{"compound": "Rb2AgRhCl6", "space_group": "P-3m1", "method": "LDA", "electron effective mass m* [m_0]": 1.30}
{"compound": "SrCaTa2N2O4", "space_group": "Pm", "method": "AM05", "electron effective mass m* [m_0]": 0.70}
{"compound": "Sn2PtS6", "space_group": "C2/m", "system": "sheet, 2 layers", "method": "r2SCAN+D3(BJ)+SOC", "electron effective mass m* [m_0]": 0.72}
{"compound": "ordered ZnTe0.25Se0.75", "space_group": "I4mm", "method": "TASK", "electron effective mass m* [m_0]": 0.33}
{"compound": "VSeSN3Cl2", "space_group": "P-1", "method": "r2SCAN+D3(BJ)", "electron effective mass m* [m_0]": 3.46}
{"compound": "CsBeF3", "space_group": "P2_12_12_1", "method": "PBEsol", "electron effective mass m* [m_0]": 0.52}
{"compound": "plumbous oxide", "space_group": "P6_3mc", "system": "2D form, 1L", "method": "TASK", "electron effective mass m* [m_0]": 0.59}
{"compound": "ordered Mg0.25Hg0.5Zn0.25Te", "space_group": "R3m", "method": "r2SCAN", "electron effective mass m* [m_0]": 0.04}
{"compound": "Ag2C2N2TeS", "space_group": "Pmn21", "method": "r2SCAN", "electron effective mass m* [m_0]": 0.64}
{"compound": "In3SbS6", "space_group": "P2_1/m", "method": "LDA", "electron effective mass m* [m_0]": 0.42}
{"compound": "YAgSnPbS4", "space_group": "P2/m", "method": "r2SCAN", "electron effective mass m* [m_0]": 0.34}
{"compound": "RbNa2AsCl6", "space_group": "R-3", "method": "HSE06", "remark": "doubtful", "electron effective mass m* [m_0]": 1.28}
{"compound": "Fr3CsCuBr3", "space_group": "Amm2", "method": "PBEsol", "electron effective mass m* [m_0]": 0.56}
{"compound": "AgBSe2", "space_group": "P-1", "method": "HSE06+D3", "electron effective mass m* [m_0]": 0.39}
{"compound": "Zn4SSe2Te", "space_group": "Amm2", "method": "vdW-DF3-opt1", "electron effective mass m* [m_0]": 0.09}
{"compound": "Hf2SSe3", "space_group": "P21/m", "system": "sheet, 2 layers", "method": "r2SCAN+D3(BJ)", "remark": "doubtful", "electron effective mass m* [m_0]": 0.40}
{"compound": "C2N2H5Cl", "space_group": "Cmc2_1", "method": "r2SCAN+D3(BJ)", "electron effective mass m* [m_0]": 2.22}
{"compound": "CsHg2TlTe2Se2", "space_group": "C2", "method": "r2SCAN", "electron effective mass m* [m_0]": 0.33}
{"compound": "Mg6Zn2SeS5Te2", "space_group": "Fmm2", "method": "PBEsol", "electron effective mass m* [m_0]": 0.21}
{"compound": "CsLiTeCl6", "space_group": "P312", "method": "mBEEF", "electron effective mass m* [m_0]": 1.88}
{"compound": "BeHgS2", "space_group": "R3m", "method": "LDA", "electron effective mass m* [m_0]": 0.12}
{"compound": "ordered Cd0.5Zn0.5S0.75Se0.25", "space_group": "Cm", "method": "SOGGA11", "electron effective mass m* [m_0]": 0.19}
{"compound": "NaLiCaMgBr6", "space_group": "R3", "method": "r2SCAN", "electron effective mass m* [m_0]": 0.35}
{"compound": "Tl3In2I5", "space_group": "C2/m", "method": "PBEsol", "remark": "doubtful", "electron effective mass m* [m_0]": 0.26}
{"compound": "ordered Ba0.5Sr0.5LaNSe", "space_group": "Pc", "method": "r2SCAN", "electron effective mass m* [m_0]": 0.51}
{"compound": "C14N2H6SeS", "space_group": "P1", "method": "r2SCAN+D3(BJ)", "electron effective mass m* [m_0]": 0.44}
{"compound": "LaY3Hf2Zr2O14", "space_group": "C2/m", "method": "PBEsol", "electron effective mass m* [m_0]": 0.71}
{"compound": "ordered Mg0.5Zn0.5WN2", "space_group": "Imm2", "method": "PBEsol", "electron effective mass m* [m_0]": 0.60}
{"compound": "BaAs2P", "space_group": "C2/m", "method": "SOGGA11", "remark": "doubtful: the gap is so narrow that the bands may be inverted", "electron effective mass m* [m_0]": 0.39}
{"compound": "RbKSe5", "space_group": "Cm", "method": "r2SCAN+D3(BJ)", "electron effective mass m* [m_0]": 0.49}
{"compound": "GaBiTe2", "space_group": "R-3m", "method": "r2SCAN", "electron effective mass m* [m_0]": 0.15}
{"compound": "ordered MoS1.5Te0.5", "space_group": "C2/m", "method": "r2SCAN+D3(BJ)", "remark": "doubtful", "electron effective mass m* [m_0]": 0.83}